First-principles data

Crystal  Space group  System  Theory  Remark  Formation energy [eV per atom]
HfAg  P4/nmm, tetragonal  -  SevenNet-l3i5 (machine-learned potential)  -  -0.12
Co4PdAl5  P4/mmm, tetragonal  -  DFT-LDA  doubtful: it includes the strain energy of another functional's geometry  -0.71
MgMn2Hg2Te5  Cm, monoclinic  spins ferromagnetic  AM05  doubtful: it includes the strain energy of another functional's geometry  -0.15
Ag2CuAl2  I4mm, tetragonal  -  vdW-DF-C09  doubtful: it includes the strain energy of another functional's geometry  -0.05
Mg2Zn2CdSe4Te  Cm  Cm order with 50% unlike pairs  PET-OMAD-S (machine-learned potential)  -  -0.76
LiZrCoPb  P4222, tetragonal  -  r2SCAN+rVV10  -  -0.12
CdZn2SeTe2  P3m1, trigonal  -  HSE06 hybrid DFT  -  -0.63
Sc3C2  P-3m1  -  optB88-vdW  doubtful: it includes the strain energy of another functional's geometry  -0.61
Ba5Bi2OSe  P4/mmm, tetragonal  -  LAK  doubtful: it includes the strain energy of another functional's geometry  -1.70
Mn2NbS4  C2/m, monoclinic  -  DFT (PBEsol)  -  -0.81
C8H10S4  P21, monoclinic  -  r2SCAN+D3(BJ)  -  -0.07
Rb2Ag2SnSe4  C222, orthorhombic  -  HSE06 hybrid DFT  -  -0.72
ScHfIn4  F-43m, cubic  -  DFT (PBEsol)  -  -0.06
Sc2InAgSe4  P2/m, monoclinic  -  PET-MAD-S 1.6 (machine-learned potential)  -  -1.28
Zr4NiPd3Bi4  Fmm2  -  SOGGA11  doubtful: it includes the strain energy of another functional's geometry  -0.49
CoPtAgAl3  I4/mmm, tetragonal  -  DFT (PBEsol)  -  -0.53
ordered Cd0.4Mg0.6S0.6Se0.4  Imm2, orthorhombic  -  r2SCAN meta-GGA  -  -1.26
Ca2TiO4  I4/mmm, tetragonal  -  DFT (PBEsol)  -  -3.18
Fe2IrB3  R32, rhombohedral  -  HSE06 hybrid DFT  -  0.17
Pd2Ga3  P63/mmc, hexagonal  -  HSE06 hybrid DFT  -  -0.56
C5H3Cl2HgI2Bi  C2/c, monoclinic  -  r2SCAN+D3(BJ)  -  -0.02
HoMg2  Fd-3m, cubic  -  MACE-MPA-0 (machine-learned potential)  -  -0.06
LaTlInYSe4  P2/m, monoclinic  -  r2SCAN meta-GGA  -  -1.59
ordered In0.625Ga0.375As  Pmm2, orthorhombic  Pmm2 order with 38% unlike pairs  SCAN+rVV10  doubtful: it includes the strain energy of another functional's geometry  -0.30
SnZrVS6  P3m1  -  DFT-LDA  doubtful: it includes the strain energy of another functional's geometry  -1.00
Sc2AlNbO7  C2/m, monoclinic  C2/m order with 0% unlike pairs  optPBE-vdW  -  -3.31
La3Ag2NiGa2Sn  Cm  -  DFT (PBEsol)  -  -0.51
SiSn  Pm-3m  -  DFT (PBEsol)  -  0.38
chalcopyrite silver aluminum sulfide  -  -  PET-OMat-S (machine-learned potential)  -  -0.77
FeRu7  Fm-3m, cubic  -  MACE-MPA-0 (machine-learned potential)  -  0.15
LuNiGa5  P4/mmm, tetragonal  -  DFT (PBEsol)  -  -0.48
ordered In0.5Sc0.5N  P-3m1, trigonal  P-3m1 order with 25% unlike pairs  AM05  doubtful: it includes the strain energy of another functional's geometry  -0.83